DFT results

When one NH3 molecule in non-crystalline SiOₓ of composition x = 1.75 (Si40O70 cell) (at one cell's bottleneck, in a ring of 8 Si and 8 O atoms, centred 2.12 Å from the nearest atom of the undisturbed glass, closest contact H to O 2.26 Å) is calculated with transition-state theory on r2SCAN+rVV10 (remark: not checked against measurements; the glass is a bond-switching model; may hold only below about 10^3 Pa; uncertain by an order of magnitude or more; a real film may be far more permeable), the log10 of the permeability in mol/(m s Pa) (that cell's, dilute gas, 25 °C) is -27.2. We ran transition-state theory on r2SCAN+rVV10 on one H2O molecule in amorphous GeSe2 (at one cell's bottleneck, centred 2.05 Å from the nearest atom of the undisturbed glass, closest contact H to Se 2.26 Å) (remark: not checked against measurements; a learned potential made the glass; a lower path may be missing; uncertain by an order of magnitude or more; a real film may be far more permeable) and found that its log10 of the permeability in mol/(m s Pa) (that cell's, dilute gas, 200 °C) is -18.0 and its log10 of the permeability in mol/(m s Pa) (that cell's, dilute gas, 400 °C) is -17.0. We ran transition-state theory on r2SCAN+rVV10 on one Ar atom in amorphous-phase Na2Si2O5 (at one cell's bottleneck, in a ring of 4 Na, 3 Si and 7 O atoms, centred 0.98 Å from the nearest atom of the undisturbed glass, closest contact Ar to O 2.71 Å) (remark: not checked against measurements; a learned potential made the glass; bonds of the glass change; uncertain by an order of magnitude or more; a real film may be far more permeable) and found that its log10 of the permeability in mol/(m s Pa) (that cell's, dilute gas, 25 °C) is -41.5, its log10 of the permeability in mol/(m s Pa) (that cell's, dilute gas, 200 °C) is -31.3 and its log10 of the permeability in mol/(m s Pa) (that cell's, dilute gas, 400 °C) is -26.1. We ran transition-state theory on r2SCAN+rVV10 on one NH3 molecule in amorphous-phase As2Se3 (diffusion bottleneck in a single cell, its center 2.41 Å from the closest atom of the guest-free glass, closest contact d(H–Se) = 2.35 Å) (remark: not checked against measurements; a learned potential made the glass; a lower path may be missing; uncertain by an order of magnitude or more; a real film may be far more permeable) and found that its log10 of the permeability in mol/(m s Pa) (that cell's, dilute gas, 200 °C) is -20.1 and its log10 of the permeability in mol/(m s Pa) (that cell's, dilute gas, 400 °C) is -18.7. When one NH3 molecule in non-crystalline SiOₓ of composition x = 1.5 (Si44O66 cell) (diffusion bottleneck in a single cell, its center 2.77 Å from the closest atom of the guest-free glass, closest contact d(H–O) = 2.32 Å) is calculated with transition-state theory on r2SCAN+rVV10 (remark: not checked against measurements; the glass is a bond-switching model; for the intact gas, which may also react with the glass; the gas only turns or shifts at the saddle; one of the path's saddles is unconfirmed, so the barrier may be too low; uncertain by an order of magnitude or more; a real film may be far more permeable), the log10 of the permeability in mol/(m s Pa) (that cell's, dilute gas, 200 °C) is -15.1, the log10 of the permeability in mol/(m s Pa) (that cell's, dilute gas, 400 °C) is -14.8 and the log10 of the permeability in mol/(m s Pa) (that cell's, dilute gas, 900 °C) is -14.4.